DFT results

Compound	Symmetry	Method	Drude plasma energy ħΩ_p [eV]	Fermi-surface rms average of v_F [×10⁵ m/s]	Resistivity–mean free path product (ρλ) [×10⁻¹⁶ Ω m²]	Lowest free-carrier plasma energy [eV]	ω_p,max [eV]	Resistivity–mean free path product along the best axis [×10⁻¹⁶ Ω m²]
tetragonal strontium platinum copper nitride (Sr2PtCuN)	P4/mmm	r²SCAN	1.47	2.79	67.7	1.19	1.92	40.6
tetragonal calcium rhodium zinc phosphide (Ca2Rh5ZnP2)	P4/mbm	r²SCAN	2.95	4.50	26.7	1.84	4.39	12.3
tetragonal Au-Ga compound Au5Ga4	I4/m	r²SCAN	4.79	7.44	16.8	4.56	5.23	14.0
monoclinic Ba-Ag-Zn compound Ba2Ag2Zn3	C2/m	r²SCAN	3.44	4.44	20.8	2.27	3.93	16.5
tetragonal Mn-Pd-Ag compound MnPd5Ag2	I4/mmm	r²SCAN	5.41	4.84	11.4	5.03	5.58	10.2
tetragonal Nd-Pd-Ga compound Nd2PdGa12	P4/nbm	r²SCAN	3.67	6.61	28.0	2.47	4.14	23.0
rhombohedral Ca-Cu-Au-Ga compound CaCuAu4Ga2	R-3m	r²SCAN	6.19	9.01	12.0	4.04	7.03	9.52
monoclinic Ni-Ga-Sn compound Ni3GaSn5	C2/m	r²SCAN	4.22	7.38	21.8	3.71	4.87	17.0